We ran r2SCAN on an In atom (neighbours O at 2.06, 2.15 and 2.21 Å; nearest metal In at 3.29 Å; 2.86 Å from the defect) with the most spin in its sphere at an O vacancy holding one H (charge 0; as H on metal; the missing O was bonded to 2 In and 1 Ga; nearest metals Ga at 1.9 Å, In at 2.3 Å, In at 2.4 Å, In at 2.9 Å and Ga at 3.2 Å) in low-density amorphous structure of InGaZnO₄ at 5.24 grams per cubic centimetre (remark: not checked against measurements; a learned potential made the glass; this method's Ga and In couplings were 30 to 70% too small in two measured radicals; the isotropic part lacks core polarization; this form is never the stable one in HSE06) and found that its isotropic hyperfine constant A_iso of ¹¹⁵In is 6609 MHz, its principal hyperfine parameter Aii of ¹¹⁵In (smallest in magnitude) is 6554 MHz, its A_mid(¹¹⁵In) (hyperfine principal value of intermediate magnitude) is 6562 MHz and its principal value of A(¹¹⁵In) with the largest magnitude is 6711 MHz.